Computed values

compound  space group  case  theory  ¹¹B Fermi contact term A$_{iso}$ [MHz]  dipolar hyperfine coupling T of ¹¹B (A∥ = a$_{iso}$ + 2T) [MHz]  ¹¹B nuclear quadrupole coupling eQV_zz/h [MHz]  N↑ − N↓ in the atom's Voronoi cell [electrons]
h-BN  P63/mmc  N on B's site next to interstitial H, at the measured lattice, charge 0, spin 1/2, about Cs symmetry, nucleus: B with 3 N at 1.42 to 1.46 Å, 2.92 Å from the atom with the most spin, mean of 2 alike  PBEsol on HSE06 geometries  -0.14  0.77  3.47  0.008